DFT results

Task: estimate the mBEEF result for Hf2Nb2Al3 (space group No. 191).
Answer: mean density of states in a window of roughly ±0.2 eV centred on E_F 0.753 states/eV per atom

Q: What does DFT (PBEsol) give for AlB2-type ZrB2 (space group P6/mmm) (-1.6% uniaxial strain along [1-100])?
A: The mean density of states in a window of roughly ±0.2 eV centred on E_F is 0.098 states/eV per atom, the E_strain is 4.597 meV/atom and the stress along the uniaxial loading direction (positive for tension) is -9.228 GPa.

Task: estimate the r2SCAN meta-GGA result for rock-salt indium monoselenide (space group No. 225).
Answer: mean density of states in a window of roughly ±0.2 eV centred on E_F 0.486 states/eV per atom and average v_F 8.423 10⁵ m/s

Q: What does AM05 give for TaNbSi3As (space group No. 8)?
A: The mean density of states in a window of roughly ±0.2 eV centred on E_F is 0.578 states/eV per atom.

Q: What does LAK give for VNb2CN2 (space group Amm2)?
A: The mean density of states in a window of roughly ±0.2 eV centred on E_F is 0.497 states/eV per atom.

Task: estimate the DFT (PBEsol) result for β1-Cu3Al (space group Fm-3m).
Answer: mean density of states in a window of roughly ±0.2 eV centred on E_F 0.266 states/eV per atom and average v_F 11.82 10⁵ m/s

Task: estimate the r2SCAN meta-GGA result for Zr2P2O (space group No. 12) (-2% biaxial strain in the (100) plane).
Answer: mean density of states in a window of roughly ±0.2 eV centred on E_F 0.148 states/eV per atom, E_strain 11.04 meV/atom and mean in-plane normal stress in the tension-positive convention -4.848 GPa

Q: What does AM05 give for BaCuAl2 (space group R-3m)?
A: The mean density of states in a window of roughly ±0.2 eV centred on E_F is 0.784 states/eV per atom and the average v_F is 4.147 10⁵ m/s.